First-principles data

r2SCAN run on LaRhGe (P21/c) finished: interband imaginary permittivity ε″ at 3 eV = 11, interband imaginary permittivity ε″ at 5 eV = 8.5
r2SCAN+rVV10 run on Tl2ZnGeSe4 (I-42m) finished: energy separation ΔE to the next valence band = 0.74 eV
r2SCAN+rVV10 shifted to the HSE06 gap run on triclinic C40H24CuN6O6 (P-1) finished: n at 589 nm along the indicatrix axis 39° from the crystallographic c axis = 1.66, refractive index at 589 nm in a direction 26° from the b axis = 1.72, 589 nm refractive index along an indicatrix axis inclined at 27° to a = 2.48
r2SCAN run on TiAuZnAl (Pmmm) finished: spectral width of the hyperbolic regime = 0.00 eV, avg. Im ε_inter for λ from 800 to 2500 nm = 39
r2SCAN+U run on rhombohedral Rb3La3PuO8 (R-3m) finished: energy above hull (E_hull) = 28 meV/atom, D_calc = 5.60 g/cm^3
r2SCAN run on cubic PdCuAu2 (Fm-3m) finished: DOS at EF with SOC = 0.30 per eV per atom
r2SCAN shifted to the HSE06 gap run on trigonal Y3Ga5TiO14 (P321) finished: lowest photon energy with direct absorption coefficient α_dir ≥ 1 μm⁻¹ = 4.96 eV, theoretical optical absorption onset relative to Eg = 0.00 eV, lowest photon energy with direct absorption coefficient α_dir ≥ 10 μm⁻¹ = 5.40 eV, direct absorption coefficient at 589 nm = 0.00 per μm, ideal solar cell efficiency for a 0.5 μm thick absorber with direct absorption only = 0.0 %
r2SCAN+rVV10 run on monoclinic NaCePdSe3 (P21/m) finished: occupied Se 4p band center relative to the Fermi level = -2.65 eV
r2SCAN run on monoclinic Ni7Ge8 (P2/m) finished: unscreened Drude plasma energy = 4.22 eV, lowest bare plasma energy over all polarisations = 2.51 eV, first (lowest) plasmon energy = 18.73 eV, LSPR quality factor −ε′/ε″ (λ = 633 nm) = 0.09, absorptance averaged over the solar spectrum in the opaque limit = 41 %, light transmittance τv of a 10 nm layer = 24 %
r2SCAN run on Th2Ni17-type Ti2Be17 finished: unscreened Drude plasma energy = 3.76 eV, lowest bare plasma energy over all polarisations = 3.51 eV, first (lowest) plasmon energy = 19.32 eV, LSPR quality factor −ε′/ε″ (λ = 633 nm) = 0.06, absorptance averaged over the solar spectrum in the opaque limit = 44 %, light transmittance τv of a 10 nm layer = 28 %
r2SCAN run on orthorhombic Mg2Ag8Zn (Imm2) finished: Ag 4d PDOS per atom integrated over occupied states = 9.9, occupied Ag 4d band center relative to the Fermi level = -4.99 eV, Zn 3d PDOS per atom integrated over occupied states = 10, occupied Zn 3d band center relative to the Fermi level = -7.53 eV
r2SCAN run on monoclinic Rh3PtBi4 (P2/m) finished: shortest Rh–Bi distance = 2.76 angstrom, shortest Rh–Pt distance = 2.83 angstrom